r²SCAN predicts that Sc5Al3 (space group C2/m) (remark: the magnetic order is undecided) has a maximum local magnetic moment of 0.05 Bohr magnetons, a μ_0M of 0.02 T, a magnitude of the spin polarization at the Fermi level of 4 % and an E(lowest non-FM order) − E(FM) of 0.0 meV per magnetic atom.

r2SCAN+rVV10 gives InSbSe (space group P-3m1, No. 164) an average volume per atom of 31.5 Å³ per atom.

r2SCAN, with independent particles gives Nb5Te4 (space group I4/m) a thin-film extinction coefficient (k) at λ = 365 nm of 2.21 and a n (film, λ = 365 nm) of 2.67.

r2SCAN+U predicts that Nd4NiMn3O12 (space group P-1) (remark: 4f levels left out) has a calculated E_g (direct) of 0.35 eV.